Calculations on ZnCd$_{3}$S$_{4}$ (space group P-43m, No. 215) with PET-OMat-S+D3(BJ) (machine-learned potential) yield an enthalpy of mixing ΔH$_{mix}$ from the F-43m end members ZnS and CdS of 10.22 meV atom⁻¹.
Calculations on WMoC$_{2}$ (space group P-3m1, No. 164) with GGA-PBEsol yield an average DOS within approximately ±0.2 eV of the Fermi level of 0.348 states/eV per atom and a mean magnitude of the group velocity on the Fermi surface of 3.778 10⁵ m/s.
With WC, we obtain for Pb$_{3}$HfZrTiO$_{9}$ (space group Cm, No. 8) (remark: doubtful) a CBM effective mass of 0.42 m0.
Calculations on Sn$_{3}$GeO$_{8}$ (space group Pmmm, No. 47) with GGA-PBEsol yield an a-axis length of 3.133 Å, a b of 6.599 Å and a c lattice constant of 6.662 Å.
Calculations on Sb substituting for Sn in a sheet of SnO (5.56% Sb) with GGA-PBEsol yield an average DOS within approximately ±0.4 eV of the Fermi level of 0.167 states/eV per atom.
With DFT-LDA, we obtain for the As$_{\mathrm{Te}}$ defect (site 5 of 6) in a sheet of InSb$_{3}$Te$_{6}$ (1 out of 12) (remark: doubtful: it includes the strain energy of another functional's geometry) a substitution energy E$_{sub}$ of 0.72 eV.
With r2SCAN+D3(BJ), we obtain for the neutral Va$_{\mathrm{Ta}}$ defect in TaWSe$_{4}$ (space group P-3m1, No. 164) (calculated in a cell of 36 atoms) an average nearest-neighbor outward relaxation at the defect site of -0.046 Å and a largest displacement magnitude among host-lattice atoms of 0.054 Å.
With LDA (VWN), we obtain for TaTiC$_{2}$(110) surface (space group P4/mmm, No. 123) (10.9 Å slab) (remark: doubtful: it includes the strain energy of another functional's geometry) a surface formation energy of 1.99 J/m².
Calculations on the (010) surface of Ge2BiSbTe5 (space group Cm) (6.1 Å film) with LAK yield an ionization energy of 4.32 eV.
With PET-OMat-S (machine-learned potential), we obtain for the neutral Zn$_{\mathrm{i}}$ defect in SrZn$_{13}$ (space group Fm-3c, No. 226) (28-atom cell, Sr-rich growth conditions) an E$_{form}$ of 2.32 eV.
Calculations on the neutral W$_{\mathrm{Al}}$ defect in TaNb$_{2}$W$_{4}$Al (space group P4/mmm, No. 123) (calculated in a cell of 32 atoms) with GGA-PBE yield an average DOS within approximately ±0.4 eV of the Fermi level of 0.819 states/eV per atom.
With GGA-PBEsol, we obtain for the neutral Va$_{\mathrm{N}}$ defect (next to 2 Ta and 4 Ti) in TiTa$_{2}$Nb$_{2}$N$_{5}$ (space group I4/mmm, No. 139) (calculated in a cell of 50 atoms) an average DOS within approximately ±0.4 eV of the Fermi level of 0.429 states/eV per atom.
Calculations on the Sb$_{\mathrm{Si}}$ defect in chromium silicon telluride (space group R-3, No. 148) (1 out of 6) with DFT-LDA (remark: doubtful: the moment doesn't fit the electron count, so bands are partly filled on this k-mesh) yield a theoretical energy separation between the highest filled and lowest empty states of 0.000 eV.
With GFN1-xTB (tight binding), we obtain for Ga$_{4}$AlAs$_{3}$PSb (space group Cm, No. 8) an enthalpy of mixing ΔH$_{mix}$ from the Cm end members Ga$_{4}$AlAs$_{4}$Sb and Ga$_{4}$AlP$_{4}$Sb of -11.54 meV atom⁻¹.
Calculations on the (010) surface of GeSi3 (space group P21/m) (3.9 Å film, hydrogen-capped) with HSE06 hybrid DFT yield an ionization energy of 6.06 eV.
With rev-vdW-DF2, we obtain for a two-dimensional structure of PtSeTe (space group P3m1, No. 156) (4-layer slab) an average DOS within approximately ±0.2 eV of the Fermi level of 0.321 states/eV per atom.